First-principles data

formula & system & functional & remark & removal energy (at the easiest site found, with any ligands taken from the surface) [eV] \\
\hline
bare Si(111), with adatoms and rest atoms (2×2) & removal of one surface atom as Si(g), simulation cell with a 1.53 nm² cross-section parallel to the surface & RPBE//r2SCAN+rVV10 & not checked against measurements; an upper bound & 4.85 \\